Calculated properties

Q: What does DFT-r2SCAN give for LaTa2Co9 in R-3m?
A: The plasma frequency is 1.37 eV, the RMS Fermi velocity is 1.06 ×10⁵ m/s, the resistivity–mean free path product (ρλ) is 32.1 ×10⁻¹⁶ Ω m², the lowest Drude plasma frequency is 1.13 eV, the maximum Drude plasma frequency is 1.47 eV and the best-axis ρλ is 27.9 ×10⁻¹⁶ Ω m².

Q: What does r2SCAN+rVV10 give for cubic BiAuCa?
A: The C11 is 95.5 GPa, the C12 is 43.9 GPa and the C44 is 31.2 GPa.

Task: estimate the r2SCAN+rVV10 result for monoclinic NbP₂NCl₁₂ in C2/c.
Answer: electron occupation of the 3p subshell per chlorine atom 5.2 and Cl 3p-band center vs. VBM (occupied states) -2.11 eV

Task: estimate the DFT-r2SCAN result for orthorhombic In₂PdSr₃ in Pnma.
Answer: minimum Pd–In interatomic distance 2.78 Å, minimum Sr–Pd interatomic distance 3.21 Å and minimum Sr–In interatomic distance 3.37 Å

Q: What does DFT-r2SCAN give for YRhIrSi2 in I-4m2?
A: The electron occupation of the 4d subshell per yttrium atom is 2.1, the yttrium 4d band centre (filled states only, Fermi level at zero) is -3.08 eV, the electron occupation of the 4d subshell per rhodium atom is 8.4, the rhodium 4d band centre (filled states only, Fermi level at zero) is -3.56 eV, the electron occupation of the 5d subshell per iridium atom is 8.1 and the iridium 5d band centre (filled states only, Fermi level at zero) is -3.79 eV.

Q: What does DFT-HSE06 give for cubic Zn₃Sb₄O₆F₆ in I-43m?
A: The calculated E_g (direct) is 4.56 eV, the calculated energy gap including spin-orbit interaction is 4.48 eV and the calculated minimum direct band gap with spin-orbit coupling is 4.48 eV.

Q: What does DFT-r2SCAN give for La2RuZn2 in C2/m (remark: elastically unstable)?
A: The mass density is 7.17 g/cc.

Task: estimate the DFT-r2SCAN result for Ti5TaNb2 in Cm.
Answer: Fermi-level density of states 1.21 per eV per atom